{"formula": "(11-20) ZnCdSSe surface", "sg": "R3m", "case": "10.0 Å film", "xc": "PBE", "ionization potential [eV]": 5.7}
{"formula": "Sc2Se2Te", "sg": "I-4m2", "case": "(100) surface, 4.1 Å film", "xc": "PBEsol", "ionization potential [eV]": 5.7}